Computed values

crystal; system; theory; remark; log₁₀(r(TiN(100))/r(SiO2)), T = 150 °C; log₁₀(r(TiN(100))/r(SiO2)), T = 250 °C; log₁₀(r(TiN(100))/r(SiO2)), T = 350 °C
bare (100) face of TiN vs. amorphous SiO2 with 4.1 OH per nm²; "initial uptake of RuO4 after the inhibitor butyl(dimethylamino)dimethylsilane (100 Pa; a layer with a one-molecule gap in each cell wherever it stays), precursor partial pressure 10 Pa"; transition-state theory on r2SCAN+rVV10 (no better than guessing on published processes); "this method missed its lab check on sticking probabilities; first steps on ideal surfaces, not a film's selectivity; one patch of a glass that a learned potential made; the slab has a lower form; this approach missed its lab check on selectivity; uptake on SiO2 may be too high; uptake on TiN(100) may be too high"; 10.3; 9.0; 8.4